Calculated properties

Task: estimate the DFT (r2SCAN) result for Na3Al2V3O12 [Ia-3d].
Answer: bulk modulus 109 GPa

Task: estimate the r2SCAN+rVV10 result for Ag2HgGeTe4 [I-4].
Answer: volume 31.7 Å³/atom

Task: estimate the DFT (r2SCAN) result for RbBaTiTaO6 [R3m, No. 160].
Answer: calculated least direct gap 2.79 eV

Experimentally, MnCoSi (TiNiSi type, Pnma) has an ordered moment of 2.6 μB (for Mn).
Q: What does DFT (r2SCAN) give for Ni2In-type MnCoSi [P63/mmc, No. 194]?
A: The largest atomic moment is 3.28 μB, the magnetisation is 0.00 T, the size of the spin polarisation at Fermi level is 0.00 % and the lead of parallel spins over the best other order is -23 meV per magnetic atom.

Task: estimate the a calculation of effective masses (r2SCAN on HSE06's structure, without spin-orbit coupling) result for NaGa3(SeO4)2F6 [R-3m].
Answer: density-of-states mass of the electrons 0.56 mₑ, density-of-states mass of the holes 16.65 mₑ, mean hole mass 8.63 mₑ, electrons' least distance to the next band, among the states near their edge 1.62 eV, electron mass in the lightest direction 0.53 mₑ and electron mass in the heaviest direction 0.66 mₑ

Q: What does DFT (r2SCAN) give for ScGa7N8 [Cm, No. 8]?
A: The electronic permittivity is 5.61, the lowest optical vibration at Γ is 135 cm⁻¹, the highest vibration at Γ, with the longitudinal shift is 740 cm⁻¹ and the mean frequency of the polar vibrations is 531 cm⁻¹.

Task: estimate the DFT (r2SCAN) result for Cs3Cu5O4 [C2/m, No. 12].
Answer: bulk modulus 22 GPa

Q: What does DFT (r2SCAN) give for CaBi6S4 [P-3m1, No. 164]?
A: The volume is 30.3 Å³/atom.

Q: What does DFT (r2SCAN) give for CoV2Se4 [C2/m, No. 12] (remark: the magnetic order is undecided)?
A: The net moment is 0.00 μB/atom.

Task: estimate the vdW-DF3-opt2 result for NbTeS4 [P21/c, No. 14].
Answer: volume 23.1 Å³/atom

Task: estimate the r2SCAN+U result for BaSr3Mn4O12 [Im-3m, No. 229].
Answer: calculated band gap 0.79 eV

Task: estimate the DFT (r2SCAN) result for the (110) surface of LiAuAl2 [Fm-3m].
Answer: work function 3.36 eV